Task: estimate the r²SCAN+rVV10 result for Ti3Cu2Pb3 (P-62m).
Answer: electronic density of states near the Fermi level (within about 0.4 eV) 0.711 states/eV per atom

Q: What does HSE06 give for a neutral Ir-on-In antisite in Ir3RhIn4 (I4/mmm) (32-atom cell, from the pure elements) (remark: doubtful: it includes the strain energy of another functional's geometry)?
A: The formation energy is 2.09 eV.

Q: What does HSE06 give for a (100) slab of CsAlTe2 (I4/mcm) (d_slab = 13.4 Å)?
A: The ⟨dNN⟩ is 2.884 Å, the film thickness (nucleus to nucleus) is 11.97 Å and the shortest interatomic distance is 2.642 Å.

Task: estimate the PBEsol result for neutral interstitial O in Cu4In3AlO8 (C2/m) (periodic cell with 32 atoms).
Answer: total magnetization of the cell 2 Bohr magnetons and largest local spin magnetic moment μ_spin 0.410 Bohr magnetons

Task: estimate the PBEsol result for W incorporated on the Ti sublattice in cubic titanium trialuminide (W doping level: 12.5%).
Answer: electronic density of states near the Fermi level (within about 0.4 eV) 0.596 states/eV per atom

Task: estimate the GFN1-xTB (tight binding) result for TaW3S5Se3 (P1).
Answer: electronic density of states near the Fermi level (within about 0.4 eV) 0.386 states/eV per atom

Q: What does r2SCAN give for the (10-10) surface of RhPt2Zn (R-3m) (7.9 Å film)?
A: The electronic density of states near the Fermi level (within about 0.2 eV) is 0.925 states/eV per atom and the largest local spin magnetic moment μ_spin is 1.147 Bohr magnetons.

Task: estimate the HSE06 result for As substituting for S in CuAlSSe (Cc) (1 in 10).
Answer: calculated largest energy gap near the Fermi level 2.267 eV and calculated energy gap between occupied and unoccupied states 0.000 eV